PET-OMat-S (machine-learned potential) run on Ta4CoSi (I422), +1.6% uniaxial strain along [110] (remark: without LO-TO splitting) finished: highest zone-center phonon frequency = 406 cm⁻¹
DFT-PBEsol run on Ti2RhPtGa2 (P-6m2), +2.4% biaxial strain in the (0001) plane, other dimensions held finished: density of states within about 0.2 eV of the Fermi level = 0.551 states/eV per atom, energy relative to the unstrained cell = 22.70 meV/atom, mean in-plane stress, positive in tension = 9.796 GPa
DFT (LDA) run on AgSc2Au (Fm-3m), on the lattice of MgSc2Au finished: density of states within about 0.2 eV of the Fermi level = 0.829 states/eV per atom, mean Fermi velocity = 3.924 10⁵ m/s
DFT (LDA) run on In3Al2NAs4 (R3m) (remark: doubtful: it includes the strain energy of another functional's geometry) finished: formation energy = -0.25 eV per atom
DFT (r2SCAN) run on Ca6HfO8 (Fm-3m) finished: lowest optical phonon at the zone centre (negative if imaginary) = 121.5 cm⁻¹, mean lattice thermal conductivity at 300 K = 7.820 W/(m K), mean lattice thermal conductivity at 300 K with a single isotope of each element = 7.885 W/(m K)
hybrid DFT (HSE06) run on La6Tl3In (Pmm2) finished: volume = 33.3 Å³ per atom
rev-vdW-DF2 run on Sr2FeAuO6 (R-3) (remark: not the ground state; doubtful: it includes the strain energy of another functional's geometry) finished: formation energy = -1.76 eV per atom
PET-OMat-S+D3(BJ) (machine-learned potential) run on Cs2K2Mg4SbAs3 (I4mm) finished: volume = 29.7 Å³ per atom